clean (001) face of HfO2 in the monoclinic phase, surface O atom (bonded to Hf, and to Si of the adsorbate; 0.4 Å above the adsorbate-free surface's top heavy atom) beside reacted SiH(NMe2)3 (split into C4H13N2Si (on Hf and O) and C2H6N (on Hf)), coverage = 0.95/nm2; r²SCAN+rVV10 (remark: the surface is metastable, as it has a lower form; other products may be lower); internuclear distance of the oxygen-hafnium bond: 1.99 Å; O(surface)-Si(adsorbate) bond distance: 1.61 Å